Calculated properties

IrF6* → IrF5* + F* on Ir(111) already carrying 15.5 × 10¹⁴ Zn adatoms/cm², 1.03 nm² of surface per periodic cell | rev-vdW-DF2 | r(Ir···F) of the scissile bond in the transition structure 2.90 angstrom | modulus of the imaginary harmonic frequency of the transition structure on a rigid slab 114 cm⁻¹ | total net Bader charge of the adsorbed species in the TS geometry -2.12 e | change in forward activation energy on including zero-point energy -0.02 eV
IrF6(ads) → IrF5(ads) + F(ads) over F-precovered (9.8 per nm²) Al/Ir-terminated IrAl(110), 1.02 nm² of surface per periodic cell | rev-vdW-DF2 (remark: the layer has a lower arrangement that the search missed; the saddle has no imaginary mode on a rigid slab; the surface itself rearranges; the layer rearranges into a lower form than its reference; the search may have missed a lower arrangement of the layer; may include a further rebuilding of the surface) | r(Ir···F) of the scissile bond in the transition structure 2.51 angstrom | total net Bader charge of the adsorbed species in the TS geometry -2.32 e | change in forward activation energy on including zero-point energy -0.01 eV